DFT results

| Compound | Symmetry | Case | Theory | Remark | Result |
|---|---|---|---|---|---|
| second transition state in the aqueous cleavage of the Si-H bond of Si(SiH3)3-H (a cluster model of silicon) by OH⁻ | - | 4 further explicit waters, etchant at 1 mol/L, associative path; at this point: Si-H breaks and H transfer | B3LYP-D4/C-PCM | - | length of the Si–H bond to the leaving group 2.136 Å; imaginary-mode frequency ν$_{i}$ (magnitude) 506 cm-1 |
| H-passivated Ge(100)-2×1 surface made up of H–Ge–Ge–H dimers | - | band of the antisymmetric Si-C stretch of CH3 bonded to Si (mixed with the rock of CH3 bonded to Si; 2 modes per cell) at the reacting site after the step Ge-H* + SiMe3(NMe2) → Ge-SiMe3* + HNMe2, simulation cell of 1.3 nm² | rev-vdW-DF2 | the product may have lower forms | harmonic band position averaged over modes with intensities as weights 676 cm-1 |
| bare Ir(111) | - | Cl atom (in Cl4Mo; bonded to Mo) of the adsorbed product of the step MoCl5 → MoCl4* + Cl*, coverage 0.98 per nm² | r²SCAN on r²SCAN+rVV10 geometries | the product may have lower forms | ground-state Bader charge of Cl -0.50 e; q$_{Bader}$(Cl) with the core hole (hole charge included) 0.04 e; Bader electrons gained by the adsorbate upon core-hole creation (overestimates the charge transfer) 0.80 |
| clean InP(110) surface | - | reaction PH2C(CH3)3(g) → PHC(CH3)3* + H* (dissociative adsorption; PHC(CH3)3 goes to the In atom and H to the P atom) at two top atoms that face each other across a trough (bare In and bare P), simulation cell of area 1.47 nm² | r²SCAN+rVV10 | this method missed its lab check on barriers | activation energy from the adsorbed state 0.67 eV; saddle-point energy relative to the reactant asymptote -0.50 eV; backward energy barrier 0.11 eV |
| AlBrI3 adsorbed on Al-terminated D023-ZrAl3(110) | - | - | rev-vdW-DF2 | this method missed its lab check; some starts fell apart, so it may be short-lived | E$_{f}$ (vs. Al(s), HBr(g), HI(g), H$_{2}$(g)) -6.00 eV |
| clean cobalt (0001) surface | - | ordered monolayer of the carboxylic acid C7HF5O2 (R-COOH → RCOO* + ½ H2, R = pentafluorophenyl) | r²SCAN+rVV10 on rev-vdW-DF2 geometries | not checked against measurements; a small difference, which magnifies errors | reaction energy per additional molecule as coverage goes from 2.72 to 3.17 nm⁻² (negative if favourable) -2.8 eV; reaction energy per additional molecule as coverage goes from 3.17 to 3.81 nm⁻² (negative if favourable) -2.1 eV |
| non-crystalline In–Ga–Zn oxide with [In]:[Ga]:[Zn] = 2:3:1 | - | Ga atom (bonded to 5 O; 3.79 Å from the defect) at interstitial H (charge -1; as H on metal; nearest metals Ga at 1.6 Å, In at 1.9 Å, Ga at 2.9 Å, In at 3.3 Å and Ga at 3.4 Å) | HSE06 on r²SCAN geometries | such values missed their lab check; a learned potential made the glass; usually not the lowest form at this charge; includes a lasting rearrangement of the glass | gallium-71 quadrupolar coupling C_Q -9.5 MHz |
| transition state of the gas-phase protolysis Rh(MeCp)(chd) + CH3SH → Rh(CH3S)(chd) + MeCpH | - | singlet path; MeCpH: 1-methylcyclopentadiene, chd: 1,3-cyclohexadiene | ωB97X-D3(BJ) | - | Rh···C separation in the bond undergoing cleavage 2.35 Å; MBO(Rh–C) for the breaking bond 0.70; H···S separation in the bond undergoing cleavage 1.66 Å; MBO(H–S) for the breaking bond 0.46; distance between the Rh and S atoms of the bond being made 2.33 Å; Mayer's bond order for the nascent rhodium-sulfur bond 0.70 |
| the aqueous cleavage of the Si-O bond of Si-OH at a corner of the cube Si8O12, whose other corners bear H (a cluster model of SiO2) by water | - | 3 further explicit waters, in pure water, associative path | PBE0-D3(BJ)/SMD//B3LYP-D4 | this method missed its lab check; in ωB97M-V/SMD it lies below a neighboring minimum, so is no barrier from that side | ΔG(TS2, 2 H transfers) vs. separated reactants at 25 °C 85.5 kJ/mol; Gibbs free energy change at 25 °C from the separated reactants to the third transition state (2 H transfers) 83.4 kJ/mol |
| tetragonal Ta$_{4}$N$_{3}$ | I4/mmm, tetragonal | Os dopant on a Ta site (OsTa), B1-derived structure with ordered vacancies, energetically preferred inequivalent site | RPBE on r²SCAN geometries | not checked against measurements | defect formation energy of dissolved Os, chemical potentials fixed by bulk Os and bulk Ta 2.98 eV |
| HF$_{2}$⁻-mediated Si–N bond breaking with NH$_{4}$⁺ participation in the SiCN model compound Si(CH$_{3}$)(NH$_{2}$)$_{2}$-NHSiH$_{3}$ in water | - | with 3 extra water molecules treated explicitly, 1 mol L⁻¹ preassembled etchant, via an associative pathway | ωB97M-V/SMD//B3LYP-D4 | this method missed its lab check | free energy of the pre-reaction complex with respect to the isolated reactants at 25 °C 8.3 kJ/mol; ΔG of TS1 for Si-F bond formation at 25 °C with respect to the separate reactants 25.6 kJ/mol; Gibbs free energy at 25 °C of adduct intermediate Int1 referenced to the infinitely separated reactants -32.1 kJ/mol; TS2 free energy referenced to the free reactants (H-transfer step, T = 25 °C) -15.9 kJ/mol; free energy of intermediate 2 (an adduct) with respect to the isolated reactants at 25 °C -23.7 kJ/mol; G(TS3, Si-F forming) − G(separated reactants) at 25 °C -2.8 kJ/mol |
| rhombohedral BaTiO$_{3}$ | - | Ni dopant on a Ba site (NiBa) | r2SCAN meta-GGA | - | number of unpaired spins in charge state +2 2; number of unpaired spins in charge state +1 1; number of unpaired spins in charge state -1 1; on-site magnetic moment of Ni in the +2 charge state, integrated over the PAW sphere 0.95 μB; on-site magnetic moment of Ni in the +1 charge state, integrated over the PAW sphere 0.80 μB; on-site magnetic moment of Ni in the -1 charge state, integrated over the PAW sphere 0.92 μB |
| aqueous [Ba(C$_{4}$H$_{4}$O$_{6}$)(H$_{2}$O)$_{6}$] complex | - | distorted tricapped trigonal prismatic, singlet, ligand bound by 2 alcohol OH and 1 carboxyl O, protonated at coordinated alcohol O ×2; ligand, in any protonation state: L-tartrate | B3LYP-D4/C-PCM with no outer waters | - | d(Ba–O_carboxyl) 2.770 Å; shortest bond length from Ba to the ligand's alcohol OH 2.822 Å; longest bond length from Ba to the ligand's alcohol OH 2.940 Å; shortest bond distance between barium and an aqua ligand 2.817 Å; maximum Ba–O(water) bond length 2.911 Å |
| MoO$_{2}$Br$_{2}$ on tetragonal MoSi$_{2}$(112), Si-terminated, precovered with CH$_{3}$ (6.5 nm⁻²) | - | A = 1.24 nm² | rev-vdW-DF2 | the surface itself rearranges; the layer rearranges into a higher form than its reference, and a lower one may exist; it may split as it lands; the layer has a lower arrangement that the search missed; may include a further rebuilding of the surface | longest intra-adsorbate Mo-O bond length 2.24 Å |
| cubic ordered AlSb$_{0.75}$As$_{0.25}$ | P$\bar{4}$3m, cubic | Sc dopant on an Al site (ScAl), ordered alloy | r²SCAN+rVV10 | - | net atomic charge of Sc from Bader analysis, defect charge state 0 1.62 e |
| N2H4 adsorbed on Ru(10-15) precovered with 1.2 dmbd per nm² | - | 1.69 nm² cell, dmbd: 2,3-dimethylbutadiene | optB88-vdW//rev-vdW-DF2 | the same calculation in rev-vdW-DF2 missed its lab check on clean surfaces; the clean surface's cell may differ in width | change in adsorption energy relative to the clean surface (positive = weaker binding) 0.16 eV |